Computed values

## Al(CH₃CH(CH₃)O)(C₂H₅)/γ-TiAl(110) (Al termination)
rev-vdW-DF2 results
shortest interfacial Al–Ti bond, adsorbate Al to surface Ti: 2.69 angstrom
nearest-neighbour distance from adsorbate Al to surface Al: 2.79 angstrom
shortest interfacial O–Al bond, adsorbate O to surface Al: 1.89 angstrom
Al–C bond length in the adsorbate: 1.99 angstrom
longest intra-adsorbate C-C bond length: 1.54 angstrom
Al–O bond length in the adsorbate: 1.88 angstrom

## adsorbed Al(N(CH₃)₂)Cl on Al₃Ti(110) with Al termination
rev-vdW-DF2 results
shortest interfacial Al–Ti bond, adsorbate Al to surface Ti: 2.63 angstrom
nearest-neighbour distance from adsorbate Al to surface Al: 2.78 angstrom
shortest interfacial N–Al bond, adsorbate N to surface Al: 2.03 angstrom
Al–N bond length in the adsorbate: 1.97 angstrom
C–N bond length in the adsorbate: 1.48 angstrom
Al–Cl bond length in the adsorbate: 2.17 angstrom